Computed values

Calculations on farringtonite-type Co₃O₈P₂ with r²SCAN+U yield an elastic constant (C11) of 190 GPa, an elastic constant (C12) of 86.9 GPa, an elastic constant (C13) of 69.6 GPa, an elastic constant (C22) of 138 GPa, an elastic constant (C23) of 48.7 GPa and an elastic constant (C33) of 106 GPa.
Calculations on C₁₉H₁₄NOPS (space group P-1, #2) with r²SCAN+rVV10 yield a field gradient Vzz (N) of -8.35 ×10²¹ V/m², a field gradient's asymmetry (N) of 0.16, a quadrupole coupling size (N) of 4.13 MHz, a highest NQR line (N) of 3.26 MHz, a field gradient Vzz (S) of 15.9 ×10²¹ V/m² and a field gradient's asymmetry (S) of 0.64.
Calculations on Ag₃GaSr₃ (space group C2/m, #12) with DFT-r2SCAN yield a volume of 28.9 Å³/atom.
With DFT-r2SCAN, we obtain for CFe₂Ga₂Sc (space group P4/mmm, #123) a bulk modulus of 129 GPa.